Within HSE06, the Si interstitial in zinc-blende ZnS (in the lowest-lying minimum on its diffusion path) (remark: a rival form or path lies close; not checked against measurements) is found to have a minimum principal component of the elastic dipole tensor for q = 0 (positive = expansive) of 11.5 eV, an intermediate principal elastic dipole component, charge 0 (sign convention: positive = expansive) of 13.6 eV and a largest principal value of the elastic dipole tensor in charge state 0 (positive for lattice expansion) of 15.3 eV.

Within DD-r2SCAN, the N vacancy paired with substitutional Ge on the Si site in β-Si₃N₄ (lowest-energy configuration for each charge state) (remark: not checked against measurements) is found to have a min eig(Pij), elastic dipole tensor, q = +1, EF − E_VBM = 0 (positive for expansion) of -9.0 eV, a P2 (principal elastic dipole components ordered P1 ≤ P2 ≤ P3, positive = expansive), q = +1, EF = E_VBM of 0.9 eV and a P_max(q = +1, EF = E_VBM), largest eigenvalue of the elastic dipole tensor (positive = expansion) of 15.6 eV.

Within r2SCAN, substitutional S on the Zr site in rock-salt ZrN (space group Fm3̄m) (remark: not checked against measurements) is found to have a lowest principal elastic dipole moment (positive sign: defect expands the lattice) of 10.0 eV, an intermediate eigenvalue of the elastic dipole tensor (positive for lattice expansion) of 10.0 eV and a P1 (elastic dipole principal values ordered P1 ≥ P2 ≥ P3, positive for dilatation of the crystal) of 11.1 eV.

Substitutional Sn on the Ga site paired with substitutional Cd on the Ga site in wurtzite GaN (space group P6₃mc) (lowest-energy configuration for each charge state) was studied in DD-r2SCAN (remark: not checked against measurements), where its minimum principal component of the elastic dipole tensor for q = 0 (positive = expansive) equals 18.2 eV, its intermediate principal elastic dipole component, charge 0 (sign convention: positive = expansive) equals 19.5 eV and its largest principal value of the elastic dipole tensor in charge state 0 (positive for lattice expansion) equals 19.7 eV.

Substitutional Nb on the Zr site paired with substitutional Ge on the Zr site in monoclinic ZrO₂ (space group P2₁/c) (lowest-energy configuration for each charge state) was studied in DD-r2SCAN (remark: the supercell may bias an open shell's anisotropy; not checked against measurements), where its min eig(Pij), elastic dipole tensor, q = -2, EF − E_VBM = 0 (positive for expansion) equals 4.6 eV, its P2 (principal elastic dipole components ordered P1 ≤ P2 ≤ P3, positive = expansive), q = -2, EF = E_VBM equals 7.3 eV and its P_max(q = -2, EF = E_VBM), largest eigenvalue of the elastic dipole tensor (positive = expansion) equals 17.1 eV.

Substitutional S on the O site paired with substitutional C on the O site in α-quartz SiO₂ (space group P3₂21) (lowest-energy configuration for each charge state) was studied in HSE06 (remark: not checked against measurements), where its minimum principal component of the elastic dipole tensor for q = 0 (positive = expansive) equals -4.7 eV, its intermediate principal elastic dipole component, charge 0 (sign convention: positive = expansive) equals 4.3 eV and its largest principal value of the elastic dipole tensor in charge state 0 (positive for lattice expansion) equals 5.6 eV.

Within HSE06, the C self-interstitial paired with a substitutional Sn atom in diamond (C) (lowest-energy configuration for each charge state) (remark: depends on the cell's size; the spin is unsure) is found to have a minimum principal component of the elastic dipole tensor for q = 0 (positive = expansive) of 57.0 eV, an intermediate principal elastic dipole component, charge 0 (sign convention: positive = expansive) of 65.5 eV and a largest principal value of the elastic dipole tensor in charge state 0 (positive for lattice expansion) of 111.7 eV.

Within DD-r2SCAN, N on O's site next to Y on Hf's site in HfZrO4 (space group Pc) (an ordered alloy, in its lowest form at each charge) (remark: not checked against measurements) is found to have a min eig(Pij), elastic dipole tensor, q = +2, EF − E_VBM = 0 (positive for expansion) of 9.5 eV, a P2 (principal elastic dipole components ordered P1 ≤ P2 ≤ P3, positive = expansive), q = +2, EF = E_VBM of 20.2 eV and a P_max(q = +2, EF = E_VBM), largest eigenvalue of the elastic dipole tensor (positive = expansion) of 21.2 eV.

Mg on Ga's site next to S on O's site in β-Ga2O3 (space group C2/m) (in its lowest form at each charge) was studied in HSE06 (remark: not checked against measurements), where its min eig(Pij), elastic dipole tensor, q = +3, EF − E_VBM = 0 (positive for expansion) equals 11.0 eV, its P2 (principal elastic dipole components ordered P1 ≤ P2 ≤ P3, positive = expansive), q = +3, EF = E_VBM equals 19.2 eV and its P_max(q = +3, EF = E_VBM), largest eigenvalue of the elastic dipole tensor (positive = expansion) equals 33.7 eV.

A substitutional Se atom paired with a substitutional S atom in c-Si (lowest-energy configuration for each charge state) was studied in r2SCAN, where its min eig(Pij), elastic dipole tensor, q = +1, EF − E_VBM = 0 (positive for expansion) equals -0.8 eV, its P2 (principal elastic dipole components ordered P1 ≤ P2 ≤ P3, positive = expansive), q = +1, EF = E_VBM equals -0.8 eV and its P_max(q = +1, EF = E_VBM), largest eigenvalue of the elastic dipole tensor (positive = expansion) equals 10.9 eV.

Substitutional vanadium on the Si site paired with substitutional Mg on the Si site in 4H-SiC (lowest-energy configuration for each charge state) was studied in DD-r2SCAN (remark: not checked against measurements), where its min eig(Pij), elastic dipole tensor, q = -2, EF − E_VBM = 0 (positive for expansion) equals 12.0 eV, its P2 (principal elastic dipole components ordered P1 ≤ P2 ≤ P3, positive = expansive), q = -2, EF = E_VBM equals 18.6 eV and its P_max(q = -2, EF = E_VBM), largest eigenvalue of the elastic dipole tensor (positive = expansion) equals 22.1 eV.

The C interstitial in α-Al₂O₃ (space group R3̄c) (in the lowest-lying minimum on its diffusion path) was studied in r2SCAN (remark: depends on the cell's size; a rival form or path lies close; not checked against measurements), where its min eig(Pij), elastic dipole tensor, q = +4, EF − E_VBM = 0 (positive for expansion) equals 0.7 eV, its P2 (principal elastic dipole components ordered P1 ≤ P2 ≤ P3, positive = expansive), q = +4, EF = E_VBM equals 0.7 eV and its P_max(q = +4, EF = E_VBM), largest eigenvalue of the elastic dipole tensor (positive = expansion) equals 60.2 eV.